Crystal & Space group & Functional & Result \\
\hline
TaNiAl & Amm2, orthorhombic & DFT (r2SCAN) & states at the Fermi level 0.77 per eV per atom \\
LaNiIn₅ & P4/mmm, tetragonal & DFT (r2SCAN) & states at the Fermi level per eV per atom of its element (La 5d) 0.54; states at the Fermi level per eV per atom of its element (La 4f) 0.18; states at the Fermi level per eV per atom of its element (Ni 3d) 0.51; states at the Fermi level per eV per atom of its element (In 5s) 0.083; states at the Fermi level per eV per atom of its element (In 5p) 0.32 \\
Cu2VO4(OH) & P212121 & DFT (r2SCAN) & energy of formation -1.50 eV/atom \\
Mg3Si4O10(O2) & Cc & r2SCAN+rVV10 & bulk over shear modulus 2.28; longitudinal sound speed 6.42 km/s; transverse sound speed 3.38 km/s; mean sound speed 3.78 km/s; Debye temperature 491 K; minimum lattice thermal conductivity 1.4 W/(m K) \\
Ti₃Nb & Pmmn, orthorhombic & DFT (r2SCAN) & electrons per atom (filled shells, Ti 3d) 2.9; band centre from the Fermi level (filled shells, Ti 3d) -1.36 eV; electrons per atom (filled shells, Nb 4d) 4.6; band centre from the Fermi level (filled shells, Nb 4d) -1.69 eV \\
CsSrAsBr6 & P312 & hybrid DFT (HSE06) & calculated least direct gap 4.04 eV; calculated band gap with spin-orbit coupling 3.84 eV; calculated least direct gap with spin-orbit coupling 3.90 eV \\
TlAs₄O₆Br & P6/mmm, hexagonal & r2SCAN+rVV10 & calculated band gap 3.69 eV \\
PdTeO₄ & Pbcn, orthorhombic & DFT (r2SCAN) & field gradient Vzz (Te) -23.6 ×10²¹ V/m²; field gradient's asymmetry (Te) 0.09 \\